Calculated properties

At the r2SCAN+U level, Na3Cu2FeO6 (C2/m) shows a calculated least direct gap of 0.32 eV.

At the r2SCAN+rVV10 level, LiMgAlH6 (P321) shows a calculated least direct gap of 4.24 eV.

According to HSE06, PbB4O7 (lead tetraborate) (Pmn2_1) has a calculated least direct gap of 6.36 eV and a calculated band gap with spin-orbit coupling of 5.08 eV.

According to r2SCAN, Zr2CoCuSn2 (I-42d) has a calculated least direct gap of 0.77 eV.